DFT results

[r2SCAN] interstitial H in a stack of orthorhombic Hf0.5Zr0.5O2 between W(001) electrodes with 6.0 more O per nm², in the electrode's outer plane at interface 1, 7.5×10¹³ per cm² (remark: one site in one model; not checked against measurements): formation energy at the electrode's Fermi level (against H2 molecules) = -0.31 eV
[harmonic transition-state theory on optB88-vdW//rev-vdW-DF2] c-[CCCH2CH2CCHCHCH2]* + O* → c-[CCCH2CHCCHCHCH2]* + OH* on Rh(211) (remark: the same calculation in rev-vdW-DF2 missed its lab check on barriers): log10 of the forward rate constant in s⁻¹ (200 °C, per site at unit coverages) = 0.8, log10 of the forward rate constant in s⁻¹ (300 °C, per site at unit coverages) = 3.0, log10 of the forward rate constant in s⁻¹ (400 °C, per site at unit coverages) = 4.5, log10 of the backward rate constant in s⁻¹ (300 °C, per site at unit coverages) = 0.9
[r2SCAN+rVV10 with HSE06 band edges] h-BN (P63/mmc), Se on N's site (remark: this method missed its lab check): highest stable charge = 1 e, lowest stable charge = -1 e
[LAK on r2SCAN geometries] non-crystalline In–Ga–Zn oxide with [In]:[Ga]:[Zn] = 5:1:3, In atom (neighbours O at 2.04, 2.11, 2.22 and 2.23 Å; H at 1.84 Å; nearest metal In at 3.14 Å; 1.84 Å from the defect) at an O vacancy holding one H (charge -1; as H on metal; the missing O was bonded to 2 In, 1 Ga and 1 Zn; nearest metals In at 1.8 Å, In at 1.9 Å, In at 2.7 Å, In at 3.3 Å and Ga at 3.6 Å) (remark: such values missed their lab check, which had only other elements; a learned potential made the glass; it may ionize in a larger cell; metals trap two of the electrons, and in HSE06 such forms are almost never as stable as charge +1): quadrupole coupling C_Q of ¹¹⁵In = 273 MHz, field-gradient asymmetry η = 0.57